Calculated properties

When Zr3Co4Si4 (Immm) is calculated with PBEsol, the square-wire resistivity ρ (w = 8 nm, T = 300 K) is 35.7 micro-ohm cm.
When Sc11Tl2B20 (P-6m2, #187) is calculated with PBEsol, the square-wire resistivity ρ (w = 8 nm, T = 300 K) is 17.6 micro-ohm cm.